First-principles data

At the PET-OMat-S (machine-learned potential) level, Sn8GeSi7 in P-4 shows a shear modulus (Hill average) of 32.82 GPa, a Young's modulus (Hill average) of 81.33 GPa, an elastic constant C11 of 84.86 GPa, an elastic constant C12 of 35.78 GPa, an elastic constant C13 of 36.46 GPa and an elastic constant C33 of 80.55 GPa.

According to MACE-MPA-0 (machine-learned potential), La2ScO2 in No. 139 (remark: doubtful: it relaxed to a cell whose proportions differ from the given one's by over 8%) has a shear modulus (Hill average) of 12.55 GPa, a Young's modulus (Hill average) of 33.73 GPa, an elastic constant C11 of 73.71 GPa, an elastic constant C12 of 24.10 GPa, an elastic constant C13 of 21.71 GPa and an elastic constant C33 of 48.45 GPa.

According to MACE-MPA-0 (machine-learned potential), Pb2ScNbO6 in No. 12 has a shear modulus (Hill average) of 68.98 GPa, a Young's modulus (Hill average) of 179.8 GPa, a Poisson's ratio (Hill average) of 0.303, a longitudinal speed of sound in a polycrystal of 5.597 km/s, a transverse speed of sound in a polycrystal of 2.974 km/s and an elastic Debye temperature of 412.5 K.

At the SevenNet-l3i5 (machine-learned potential) level, SrCu2SbF8 in No. 2 shows a shear modulus (Hill average) of 19.47 GPa, a Young's modulus (Hill average) of 51.21 GPa, a Poisson's ratio (Hill average) of 0.315, a longitudinal speed of sound in a polycrystal of 3.951 km/s, a transverse speed of sound in a polycrystal of 2.054 km/s and an elastic Debye temperature of 279.7 K.

At the PET-OMat-S (machine-learned potential) level, Pd5Cd in C2/m shows a shear modulus (Hill average) of 41.35 GPa, a Young's modulus (Hill average) of 113.1 GPa, a Poisson's ratio (Hill average) of 0.367, a longitudinal speed of sound in a polycrystal of 4.207 km/s, a transverse speed of sound in a polycrystal of 1.927 km/s and an elastic Debye temperature of 256.5 K.

According to PET-OMat-S (machine-learned potential), MnMoP2 in No. 194 has a shear modulus (Hill average) of 107.9 GPa, a Young's modulus (Hill average) of 266.4 GPa, an elastic constant C11 of 232.9 GPa, an elastic constant C12 of 77.47 GPa, an elastic constant C13 of 148.4 GPa and an elastic constant C33 of 406.7 GPa.

According to PET-OMat-S (machine-learned potential), Ga2AlN2P in No. 156 has a shear modulus (Hill average) of 69.20 GPa, a Young's modulus (Hill average) of 174.7 GPa, an elastic constant C11 of 212.9 GPa, an elastic constant C12 of 71.61 GPa, an elastic constant C13 of 64.80 GPa and an elastic constant C33 of 281.7 GPa.

According to MACE-MPA-0 (machine-learned potential), ordered Hf0.25Zr0.75O2 in No. 166 has a shear modulus (Hill average) of 86.88 GPa, a Young's modulus (Hill average) of 232.0 GPa, an elastic constant C11 of 347.7 GPa, an elastic constant C12 of 148.5 GPa, an elastic constant C13 of 206.6 GPa and an elastic constant C33 of 292.7 GPa.

According to GGA-PBEsol, ZnGaSnAs3 in No. 44 has a shear modulus (Hill average) of 33.84 GPa, a Young's modulus (Hill average) of 86.06 GPa, a Poisson's ratio (Hill average) of 0.272, a longitudinal speed of sound in a polycrystal of 4.451 km/s, a transverse speed of sound in a polycrystal of 2.492 km/s and an elastic Debye temperature of 285.1 K.

At the r²SCAN level, K5PtCuO2 in P4/mmm (on the lattice of K5PtAuO2) shows a shear modulus (Hill average) of 13.39 GPa, a Young's modulus (Hill average) of 34.20 GPa, an elastic constant C11 of 53.27 GPa, an elastic constant C12 of 5.86 GPa, an elastic constant C13 of 8.95 GPa and an elastic constant C33 of 81.20 GPa.

At the MACE-MPA-0 (machine-learned potential) level, Ca2OsBiO6 in R-3 shows a shear modulus (Hill average) of 46.58 GPa, a Young's modulus (Hill average) of 123.4 GPa, an elastic constant C11 of 206.2 GPa, an elastic constant C12 of 103.9 GPa, an elastic constant C13 of 79.37 GPa and an elastic constant C33 of 145.1 GPa.

At the PET-OMAD-S (machine-learned potential) level, TiHgS2 in No. 166 shows a shear modulus (Hill average) of 13.50 GPa, a Young's modulus (Hill average) of 36.05 GPa, an elastic constant C11 of 93.67 GPa, an elastic constant C12 of 27.47 GPa, an elastic constant C13 of 15.23 GPa and an elastic constant C33 of 47.48 GPa.

At the GGA-PBEsol level, Cs2GeCl5Br in No. 107 shows a shear modulus (Hill average) of 6.41 GPa, a Young's modulus (Hill average) of 16.27 GPa, an elastic constant C11 of 21.71 GPa, an elastic constant C12 of 5.74 GPa and an elastic constant C13 of 8.44 GPa.

At the r2SCAN+D3(BJ) level, Al2TeS4 in C2/m (on the lattice of In2TeS4) shows a shear modulus (Hill average) of 10.80 GPa, a Young's modulus (Hill average) of 23.48 GPa and a Poisson's ratio (Hill average) of 0.087.

According to LDA, S in C2221 has a shear modulus (Hill average) of 8.97 GPa, a Young's modulus (Hill average) of 23.25 GPa, a Poisson's ratio (Hill average) of 0.297 and a hole mass (harmonic mean over directions) of 1.221 m_e. In experiments on S (Fddd), the Young's modulus is 19.5 GPa. In experiments on S (amorphous, glassy), the shear modulus is 2.1 GPa (273 K) and the Poisson's ratio is 0.379 (273 K).

At the PET-OMat-S (machine-learned potential) level, RbNaAg2Se2 in No. 12 shows a shear modulus (Hill average) of 4.30 GPa, a Young's modulus (Hill average) of 10.79 GPa, a Poisson's ratio (Hill average) of 0.256, a longitudinal speed of sound in a polycrystal of 1.890 km/s, a transverse speed of sound in a polycrystal of 1.082 km/s and an elastic Debye temperature of 108.0 K.

According to MACE-MPA-0 (machine-learned potential), BaMgZnGa2 in No. 5 has a shear modulus (Hill average) of 22.45 GPa, a Young's modulus (Hill average) of 55.93 GPa, a highest zone-centre vibration of the computed cell of 226.8 cm⁻¹, an energy relative to the I-4m2 order of -4.401 meV/atom, a Poisson's ratio (Hill average) of 0.245 and a longitudinal speed of sound in a polycrystal of 3.661 km/s.

At the GGA-PBEsol level, Cd3HgSSe3 in P3m1 shows a shear modulus (Hill average) of 14.73 GPa, a Young's modulus (Hill average) of 40.48 GPa, an elastic constant C11 of 74.26 GPa, an elastic constant C12 of 46.42 GPa, an elastic constant C13 of 38.89 GPa and an elastic constant C33 of 85.30 GPa.

At the PET-OMat-S (machine-learned potential) level, ScTaMn4 in No. 123 shows a shear modulus (Hill average) of 69.82 GPa, a Young's modulus (Hill average) of 169.5 GPa, an elastic constant C11 of 229.8 GPa, an elastic constant C12 of 69.66 GPa, an elastic constant C13 of 56.76 GPa and an elastic constant C33 of 115.7 GPa.

At the PET-OMat-S (machine-learned potential) level, Ag2Zn3Ga3 in R32 shows a shear modulus (Hill average) of 16.07 GPa, a Young's modulus (Hill average) of 44.64 GPa, an elastic constant C11 of 87.97 GPa, an elastic constant C12 of 55.20 GPa, an elastic constant C13 of 59.56 GPa and an elastic constant C33 of 79.21 GPa.

At the PET-OMAD-S (machine-learned potential) level, NaScSe2 in No. 194 shows a shear modulus (Hill average) of 22.78 GPa, a Young's modulus (Hill average) of 58.60 GPa, an elastic constant C11 of 88.20 GPa, an elastic constant C12 of 28.82 GPa, an elastic constant C13 of 26.12 GPa and an elastic constant C33 of 74.78 GPa.

According to LDA, ZnIn2Se4 in No. 111 has a shear modulus (Hill average) of 21.66 GPa, a Young's modulus (Hill average) of 56.39 GPa, an elastic constant C11 of 63.49 GPa, an elastic constant C12 of 37.52 GPa and an elastic constant C13 of 39.91 GPa.

At the SevenNet-l3i5 (machine-learned potential) level, Mo2Ga2C in No. 194 shows a shear modulus (Hill average) of 33.03 GPa, a Young's modulus (Hill average) of 92.23 GPa, an elastic constant C11 of 204.5 GPa, an elastic constant C12 of 110.8 GPa, an elastic constant C13 of 113.5 GPa and an elastic constant C33 of 256.1 GPa.

According to SevenNet-l3i5 (machine-learned potential), GdPd2In3 in P6/mmm has a shear modulus (Hill average) of 28.10 GPa, a Young's modulus (Hill average) of 76.66 GPa, an elastic constant C11 of 121.3 GPa, an elastic constant C12 of 72.22 GPa, an elastic constant C13 of 75.30 GPa and an elastic constant C33 of 171.3 GPa.

According to MACE-MPA-0 (machine-learned potential), C15 PuNi2 in Fd-3m (remark: doubtful: the cell is unstable against strain in DFT) has a shear modulus (Hill average) of 52.60 GPa, a Young's modulus (Hill average) of 140.4 GPa, an elastic constant C11 of 201.8 GPa, an elastic constant C12 of 112.0 GPa, an elastic constant C44 of 58.42 GPa and a Poisson's ratio (Hill average) of 0.335.

At the r²SCAN level, Sr2Ta2O7 in No. 12 shows a shear modulus (Hill average) of 25.07 GPa, a Young's modulus (Hill average) of 68.79 GPa, a Poisson's ratio (Hill average) of 0.372, a longitudinal speed of sound in a polycrystal of 4.745 km/s and a transverse speed of sound in a polycrystal of 2.142 km/s.

At the GGA-PBEsol level, La2Zn5In3 in No. 115 shows a shear modulus (Hill average) of 28.14 GPa, a Young's modulus (Hill average) of 74.52 GPa, an elastic constant C11 of 119.0 GPa, an elastic constant C12 of 36.63 GPa, an elastic constant C13 of 56.30 GPa and an elastic constant C33 of 98.84 GPa.

According to PET-OMAD-S (machine-learned potential), Cu2InAlSSe3 in No. 1 has a shear modulus (Hill average) of 24.19 GPa, a Young's modulus (Hill average) of 64.86 GPa, a Poisson's ratio (Hill average) of 0.341, a longitudinal speed of sound in a polycrystal of 4.418 km/s, a transverse speed of sound in a polycrystal of 2.172 km/s and an elastic Debye temperature of 260.1 K.

According to PET-OMat-S (machine-learned potential), Nb6PdGa in No. 200 has a shear modulus (Hill average) of 49.89 GPa, a Young's modulus (Hill average) of 135.2 GPa, an elastic constant C11 of 263.0 GPa, an elastic constant C12 of 100.9 GPa, an elastic constant C44 of 35.65 GPa and a Poisson's ratio (Hill average) of 0.355.

At the PET-OMat-S (machine-learned potential) level, Cr4TiC5 in R-3m shows a shear modulus (Hill average) of 166.9 GPa, a Young's modulus (Hill average) of 414.4 GPa, an elastic constant C11 of 484.1 GPa, an elastic constant C12 of 154.7 GPa, an elastic constant C13 of 167.6 GPa and an elastic constant C33 of 457.3 GPa.

At the MACE-MPA-0 (machine-learned potential) level, Y2NiZnO6 in No. 148 shows a shear modulus (Hill average) of 27.52 GPa, a Young's modulus (Hill average) of 77.86 GPa, an elastic constant C11 of 247.9 GPa, an elastic constant C12 of 150.0 GPa, an elastic constant C13 of 91.87 GPa and an elastic constant C33 of 223.8 GPa.

At the MACE-MPA-0 (machine-learned potential) level, CdCuTiSe4 in No. 82 (remark: doubtful: it relaxed to a cell whose proportions differ from the given one's by over 8%) shows a shear modulus (Hill average) of 8.21 GPa, a Young's modulus (Hill average) of 21.19 GPa, an elastic constant C11 of 35.57 GPa, an elastic constant C12 of 15.07 GPa, an elastic constant C13 of 12.87 GPa and an elastic constant C33 of 15.41 GPa.